DFT results

A two-dimensional crystal of GaN (gallium(III) nitride) was studied in GGA-PBEsol, where its ionization potential (IP) equals 5.39 eV.
A sheet of WSSe (+3% uniaxial strain in its plane, at right angles to a shortest lattice vector) was studied in GGA-PBEsol, where its ionization potential (IP) equals 5.42 eV.